crystal & space group & theory & relative contribution of polar optical phonons to electron scattering in the pure crystal at 900 K [%] & AMSET n-type PF_best/PF_worst at 900 K and the optimal doping for the best axis & maximum n-type power factor along the best axis at 900 K (AMSET) [μW/(cm K²)] & electrical conductivity at an electron concentration of 10¹⁹ cm⁻³ and 900 K (AMSET) [S/cm] & electron drift mobility μ computed using AMSET at a carrier density of 10¹⁹ cm⁻³ and 900 K [cm²/Vs] \\
\hline
tetragonal CdBi$_{2}$O$_{2}$Se$_{2}$ & P4$_{2}$/nmc, #137 & AMSET without the carriers' screening of phonons (r2SCAN's bands fitted to HSE06's, with spin-orbit coupling) & 96 & 10.0 & 10.9 & 21 & 13 \\
In5P3S3 & Pmm2 & AMSET without the carriers' screening of phonons (r2SCAN's bands fitted to HSE06's, with spin-orbit coupling) & 96 & 1.6 & 5.0 & 80 & 50 \\